Calculated properties

At the r2SCAN+rVV10 level, an isolated slab with 6 metal-atom layers built from bulk P42/nmc ZrO2 in the (110) orientation (indices referred to a 3.6 × 3.6 × 5.2 Å cell, 2 O adsorbed as peroxide per 26 Å² surface cell on each side) (remark: not checked against measurements) shows a mean cation q_Bader (cation layer 1 from the surface, two-face average) of 2.66 e, a mean cation q_Bader (cation layer 2 from the surface, two-face average) of 2.68 e and a mean cation q_Bader (cation layer 3 from the surface, two-face average) of 2.69 e.
At the r2SCAN+rVV10 level, a substrate-free Hf0.5Zr0.5O2 film 6 cation layers thick, cut parallel to the (-101) plane of the monoclinic P21/c crystal (alternately stacked hafnium and zirconium planes, uncoated) (remark: not checked against measurements) shows a mean cation q_Bader (cation layer 1 from the surface, two-face average) of 2.58 e, a mean cation q_Bader (cation layer 2 from the surface, two-face average) of 2.64 e and a mean cation q_Bader (cation layer 3 from the surface, two-face average) of 2.66 e.
According to r2SCAN+rVV10, a vacuum-separated HfO2 (001) slab containing 6 cation planes and constructed from the non-centrosymmetric orthorhombic structure (space group Pca2_1) (polar axis c, with 2 × (O added as a peroxide) on each face per 26 Å² cell, faces named by its polarization as cut) (remark: not checked against measurements; the film left that phase as it relaxed, and what it became depends on the search) has a layer-averaged cation Bader charge (cation layer 1, numbered from the positive face of the polarisation) of 2.61 e, a layer-averaged cation Bader charge (cation layer 2, numbered from the positive face of the polarisation) of 2.65 e, a layer-averaged cation Bader charge (cation layer 3, numbered from the positive face of the polarisation) of 2.65 e, a layer-averaged cation Bader charge (cation layer 4, numbered from the positive face of the polarisation) of 2.65 e, a layer-averaged cation Bader charge (cation layer 5, numbered from the positive face of the polarisation) of 2.65 e and a layer-averaged cation Bader charge (cation layer 6, numbered from the positive face of the polarisation) of 2.61 e.